Simulation summary

Task: estimate the GGA-PBEsol result for the (100) surface of BaZrWN4 in P21/m (10.9 Å film).
Answer: electron affinity 3.30 eV

Q: What does MEAM (force field) give for the Ni$_{2}$Co$_{3}$(11$\bar{2}$0) surface in R$\bar{3}$m, No. 166 (6.1 Å film)?
A: The surface energy γ is 2.04 J m-2.

Task: estimate the GGA-PBEsol result for Co$_{4}$TiZr$_{3}$Ge$_{4}$ in Cm, No. 8.
Answer: N(E) within ~0.4 eV of E$_{F}$ 0.818 states/eV per atom and formation energy referenced to the P63mc phases of TiCoGe and ZrCoGe 5.782 meV per atom

Q: What does LDA give for the neutral Cu$_{\mathrm{i}}$ defect in SnPb$_{6}$S$_{7}$ in Immm, No. 71 (28-atom cell, from the pure elements) (remark: doubtful)?
A: The formation energy is 1.24 eV.

Q: What does PET-OMat-S (machine-learned potential) give for MnW$_{3}$V$_{4}$ in P4/mmm, No. 123?
A: The V/N is 14.0 A^3/atom.

Task: estimate the r²SCAN result for AlNi$_{2}$Mo in P4/mmm, No. 123.
Answer: N(E) within ~0.2 eV of E$_{F}$ 0.779 states/eV per atom and average Fermi velocity 3.961 10⁵ m/s

Task: estimate the GGA-PBEsol result for the neutral V$_{\mathrm{Li}}$ defect in TcLiF$_{6}$ in Fm$\bar{3}$m, No. 225 (32-atom cell, from the pure elements).
Answer: formation energy 4.20 eV

Q: What does r2SCAN+D3(BJ)-ATM give for the neutral Ga$_{\mathrm{V}}$ defect (site 1 of 2) in Ga$_{2}$RuV$_{5}$ in P$\bar{4}$m2, No. 115 (32-atom cell)?
A: The N(E) within ~0.4 eV of E$_{F}$ is 0.796 states/eV per atom.

Task: estimate the WC result for the (11-20) surface of SrMgAgZn in R3m (7.0 Å film).
Answer: WF 2.74 eV

Q: What does HSE give for a thin (100)-oriented layer of GaRuMg (about 10 Å thick (on the ordered crystal's own axes), with Zn for the outermost Ga)?
A: The calculated band gap is 0.00 eV.

Q: What does r²SCAN give for the PtRh(001) surface in P4/nmm, No. 129 (7.7 Å film)?
A: The WF is 5.53 eV.

Q: What does SevenNet-l3i5 (machine-learned potential) give for the P$_{\mathrm{Te}}$ defect in SnAg$_{2}$Se$_{2}$Te in Cm, No. 8 (1 in 6)?
A: The substitution energy E$_{sub}$ is 0.56 eV.

Task: estimate the r²SCAN result for the Sn$_{\mathrm{Bi}}$ defect in Al$_{2}$Bi$_{2}$BaO$_{7}$ in R32, No. 155 (1 in 8).
Answer: substitution energy E$_{sub}$ 0.31 eV

Q: What does r²SCAN give for ZnNi$_{8}$Co$_{2}$ in C2/m, No. 12?
A: The longitudinal sound velocity v$_{l}$ (polycrystalline) is 6.053 km/s, the v$_{t}$ (polycrystal) is 3.243 km/s and the Debye temperature (elastic) is 488.8 K.

Q: What does HSE give for the neutral V$_{\mathrm{N}}$ defect (next to 1 Ca, 3 Y and 2 Zr) in Zr$_{2}$Y$_{3}$CaN$_{6}$ in C2/m, No. 12 (36-atom cell, from the pure elements) (remark: doubtful: it includes the strain energy of another functional's geometry)?
A: The formation energy is 3.82 eV.

Q: What does HSE03 give for the (110) surface of Rh8Ni in I4/mmm (22.5 Å film)?
A: The calculated band gap is 0.00 eV.

Q: What does rVV10 give for an isolated sheet of WNb$_{2}$S$_{5}$Se in Cm, No. 8 (2 layers)?
A: The energy of cleavage is 0.48 J m-2.

Task: estimate the vdW-DF result for the neutral Ca$_{\mathrm{Pt}}$ defect in NiPtCa$_{2}$N in P4/mmm, No. 123 (30-atom cell).
Answer: N(E) within ~0.4 eV of E$_{F}$ 0.474 states/eV per atom

Task: estimate the PET-OMat-S (machine-learned potential) result for V2WPd12 in I4/m.
Answer: Debye temperature (elastic) 328.1 K

Q: What does TASK give for the Zn$_{2}$MgS$_{3}$(100) surface in Cmc2$_{1}$, No. 36 (5.8 Å film)?
A: The electron affinity is 2.05 eV.

Q: What does HSE give for the S$_{\mathrm{P}}$ defect (site 5 of 5) in Al$_{2}$In$_{4}$P$_{5}$Sb in P1, No. 1 (1 in 10)?
A: The calculated widest gap in the density of states around E$_{F}$ is 0.989 eV and the calculated E$_{gap}$ (HOMO-LUMO) is 0.000 eV.

Task: estimate the r²SCAN result for the Fe$_{\mathrm{Ta}}$ defect (site 1 of 2) in 6R-tantalum disulfide (1 in 8) (remark: doubtful: it includes the strain energy of another functional's geometry).
Answer: substitution energy E$_{sub}$ 2.33 eV

Task: estimate the r²SCAN result for the Hg$_{2}$MgS$_{3}$(100) surface in Cmc2$_{1}$, No. 36 (6.1 Å film).
Answer: electron affinity 3.88 eV

Task: estimate the HSE result for the neutral V$_{\mathrm{Ir}}$ defect in RhIrW$_{2}$ in I4/mmm, No. 139 (32-atom cell).
Answer: N(E) within ~0.4 eV of E$_{F}$ 0.441 states/eV per atom